DFT results

hafnium tungsten oxide (HfW4O12) (I4/mmm), niobium substituting for tungsten, 1 in 16 by r²SCAN => density of states within about 0.4 eV of the Fermi level 0.279 states/eV per atom
intermetallic BaIr2Ga9 (P6/mmm), neutral iridium vacancy defect, 24-atom cell by vdW-DF => density of states within about 0.4 eV of the Fermi level 0.342 states/eV per atom